Computed values

When BaO5Sn2 (C2/m) is calculated with r2SCAN meta-GGA, the mh* (harmonic average over directions) is 4.390 m₀.
When C3H5AuFN (P21/m) is calculated with TASK (remark: doubtful), the mh* (harmonic average over directions) is 2.418 m₀.
We ran LAK on Al2N5Sc2Y (R3m) and found that its mh* (harmonic average over directions) is 0.460 m₀.
When MgTe7Zn6 (R3m) is calculated with r2SCAN meta-GGA, the mh* (harmonic average over directions) is 0.278 m₀.
When SrLaAgS2Se (Cmcm) is calculated with OFR2, the mh* (harmonic average over directions) is 0.762 m₀.
We ran HSE06+D3 on C8H12S4 (P-1) (under 1 GPa) (remark: doubtful) and found that its mh* (harmonic average over directions) is 1.980 m₀.
When C7H5Br2NO2 (P-1) (under 2 GPa) is calculated with r2SCAN+D3(BJ)-ATM, the mh* (harmonic average over directions) is 2.358 m₀.
When IrSSb (P21/c) is calculated with DFT (PBEsol), the mh* (harmonic average over directions) is 0.410 m₀.
When NbO4Sc (P-4m2) is calculated with DFT (PBEsol), the mh* (harmonic average over directions) is 1.265 m₀.
When O3SiZn (R3c) is calculated with vdW-DF, the mh* (harmonic average over directions) is 2.177 m₀.
When F6SnZn2 (P-62m) is calculated with DFT-LDA (remark: doubtful), the mh* (harmonic average over directions) is 2.401 m₀.
When NiOs2PdSn4Ta4 (I-4) (biaxially strained by +3% in the (001) plane, cell otherwise fixed) is calculated with r2SCAN+rVV10 (remark: doubtful), the mh* (harmonic average over directions) is 0.845 m₀.